First-principles data

r2SCAN predicts that YMn6Co6 [Immm] has a magnetic polarization J of 0.96 T and an electron spin polarisation at ε<sub>F</sub> of -25 %.